DFT results

| Compound | Space group | System | Theory | Remark | Result |
|---|---|---|---|---|---|
| MgCdZnS3 | P3m1 | - | PBEsol+D3 | - | harmonic average of the effective mass of holes over crystal directions 0.480 m_0 |
| AgLiTa2O6 | R3 | - | MS2 | doubtful | harmonic average of the effective mass of holes over crystal directions 1.886 m_0 |
| Be3ZnO4 | Amm2 | +1.5% [010] uniaxial strain | DFT-PBEsol | - | harmonic average of the effective mass of holes over crystal directions 1.297 m_0 |
| Mg3Cd3SeTe5 | P3m1 | under biaxial strain of +1.2% in the (10-10) plane | DFT-r2SCAN | - | harmonic average of the effective mass of holes over crystal directions 0.369 m_0; strain energy E_s 1.684 meV/atom; average in-plane normal stress (+ tensile, − compressive) 0.726 GPa |
| ordered SrBr0.5I1.5 | P3m1 | - | PBE+D3(BJ) | - | harmonic average of the effective mass of holes over crystal directions 0.762 m_0; Voigt–Reuss–Hill shear modulus 6.21 GPa; Hill-averaged Young's modulus 16.07 GPa; C11 25.25 GPa; C12 9.76 GPa |
| antifluorite Li2Se | Fm-3m | - | r²SCAN+D3(BJ) | - | harmonic average of the effective mass of holes over crystal directions 0.604 m_0; Voigt–Reuss–Hill shear modulus 29.30 GPa; Hill-averaged Young's modulus 69.50 GPa; C11 72.07 GPa; C12 19.32 GPa |
| ordered Ga0.5Al0.5As0.5Sb0.5 | R3m | - | DFT-PBEsol | - | harmonic average of the effective mass of holes over crystal directions 0.111 m_0; Voigt–Reuss–Hill shear modulus 34.85 GPa; Hill-averaged Young's modulus 87.84 GPa; C11 114.5 GPa; C12 37.94 GPa |
| Ba2ScNbO6 | P4/mmm | under biaxial strain of -3% in the (001) plane | DFT-r2SCAN | doubtful | harmonic average of the effective mass of holes over crystal directions 1.597 m_0 |
| Pb3S2Se | I4/mmm | +2.4% biaxial strain in (001), no Poisson relaxation | DFT-PBE | - | harmonic average of the effective mass of holes over crystal directions 0.170 m_0; strain energy E_s 12.09 meV/atom; average in-plane normal stress (+ tensile, − compressive) 2.751 GPa |
| Zr3Ge3N8 | R3 | - | DFT-PBE | doubtful | harmonic average of the effective mass of holes over crystal directions 2.821 m_0 |
| LaScO3 | P3m1 | - | DFT-PBEsol | - | harmonic average of the effective mass of holes over crystal directions 1.871 m_0 |
| ordered Rb0.5K0.5AlCl4 | Cmmm | - | rVV10 | - | harmonic average of the effective mass of holes over crystal directions 3.131 m_0 |